{"compound": "amorphous InGaZnO4 (cooled at 270 K/ps)", "system": "O atom (bonded to 1 In, 1 Ga and 2 Zn; 3.69 Å from the defect) at interstitial H (charge +1; as a hydroxyl; nearest metals Ga at 2.3 Å, Zn at 2.5 Å, Zn at 2.7 Å, In at 2.8 Å and In at 3.5 Å)", "method": "r2SCAN", "remark": "such values missed their lab check; a learned potential made the glass; includes a lasting rearrangement of the glass", "quadrupole coupling C_Q of ¹⁷O [MHz]": 2.90, "field-gradient asymmetry η": 0.46}